Sc$_{3}$Zr$_{2}$Cu$_{3}$ (Immm) by DFT (r2SCAN) -> shear modulus 39.8 GPa, Young's modulus 105 GPa, Poisson ratio 0.31, density 5.64 g/cm³, hydrostatic bulk modulus 92.8 GPa, universal anisotropy index 0.15
wurtz-kesterite Ag$_{2}$FeSiS$_{4}$ by DFT (r2SCAN) -> shear modulus 18.2 GPa, Young's modulus 50.1 GPa, Poisson ratio 0.37, density 4.26 g/cm³, hydrostatic bulk modulus 65.5 GPa, universal anisotropy index 0.26; vs observed: Ag2FeSiS4 (monoclinic): density = 4.242 g/cm³ (single crystal, calculated from X-ray cell)
BaIr$_{4}$In$_{6}$ (I$\bar{4}$2m) by DFT (r2SCAN) -> shear modulus 32.6 GPa, Young's modulus 89.0 GPa, Poisson ratio 0.37, density 10.7 g/cm³, hydrostatic bulk modulus 110 GPa, universal anisotropy index 0.14
Sc$_{4}$CoRu (P4/mmm) by DFT (r2SCAN) -> shear modulus 48.1 GPa, Young's modulus 120 GPa, Poisson ratio 0.25, density 4.81 g/cm³, hydrostatic bulk modulus 78.6 GPa, universal anisotropy index 0.45
C$_{14}$H$_{12}$F$_{12}$I$_{2}$N$_{2}$ (P$\bar{1}$) by r2SCAN+rVV10 -> shear modulus 6.1 GPa, Young's modulus 16.0 GPa, Poisson ratio 0.30, density 2.39 g/cm³, hydrostatic bulk modulus 11.0 GPa, universal anisotropy index 6.4
RhHg$_{2}$ (P4/mmm) by DFT (r2SCAN) -> shear modulus 43.5 GPa, Young's modulus 115 GPa, Poisson ratio 0.32, density 13.1 g/cm³, hydrostatic bulk modulus 105 GPa, universal anisotropy index 1.4
YSc$_{2}$Se$_{4}$ (P2/m) by DFT (r2SCAN) -> shear modulus 41.5 GPa, Young's modulus 102 GPa, Poisson ratio 0.23, density 4.81 g/cm³, hydrostatic bulk modulus 62.5 GPa, universal anisotropy index 0.55
IrAl4Ge (I41/amd) by DFT (r2SCAN) -> shear modulus 57.2 GPa, Young's modulus 146 GPa, Poisson ratio 0.28, density 5.85 g/cm³, hydrostatic bulk modulus 110 GPa, universal anisotropy index 0.34
Ti3AlC4 (Pm-3m) by DFT (r2SCAN) -> shear modulus 155 GPa, Young's modulus 385 GPa, Poisson ratio 0.24, density 4.52 g/cm³, hydrostatic bulk modulus 246 GPa, universal anisotropy index 0.05
SrCa$_{2}$IrO$_{5}$ (Immm) by DFT (r2SCAN) -> shear modulus 63.2 GPa, Young's modulus 165 GPa, Poisson ratio 0.30, density 6.03 g/cm³, hydrostatic bulk modulus 138 GPa, universal anisotropy index 2.8
AgAu$_{5}$Si (P4/mmm) by DFT (r2SCAN) -> shear modulus 27.2 GPa, Young's modulus 76.5 GPa, Poisson ratio 0.41, density 15.1 g/cm³, hydrostatic bulk modulus 138 GPa, universal anisotropy index 0.10
Ti$_{3}$Pt$_{3}$Zn$_{2}$ (Immm) by DFT (r2SCAN) -> shear modulus 83.4 GPa, Young's modulus 217 GPa, Poisson ratio 0.30, density 12 g/cm³, hydrostatic bulk modulus 179 GPa, universal anisotropy index 1.3
Ti$_{3}$Nb$_{2}$Mo$_{2}$ (C2/m) by DFT (r2SCAN) -> shear modulus 36.0 GPa, Young's modulus 101 GPa, Poisson ratio 0.40, density 7.40 g/cm³, hydrostatic bulk modulus 162 GPa, universal anisotropy index 4.7
Ca$_{2}$AgTaO$_{6}$ (P2$_{1}$/m) by DFT (r2SCAN) -> shear modulus 51.7 GPa, Young's modulus 135 GPa, Poisson ratio 0.30, density 5.99 g/cm³, hydrostatic bulk modulus 102 GPa, universal anisotropy index 3.1
padmaite (BiPdSe) by DFT (r2SCAN) -> shear modulus 30.7 GPa, Young's modulus 82.3 GPa, Poisson ratio 0.34, density 9.55 g/cm³, hydrostatic bulk modulus 86.6 GPa, universal anisotropy index 0.13; vs observed: density = 9.86 g/cm³ (padmaite)
Nd$_{2}$Al$_{3}$Ge$_{4}$ (Cmce) by DFT (r2SCAN) -> shear modulus 43.1 GPa, Young's modulus 109 GPa, Poisson ratio 0.27, density 6.04 g/cm³, hydrostatic bulk modulus 77.6 GPa, universal anisotropy index 0.36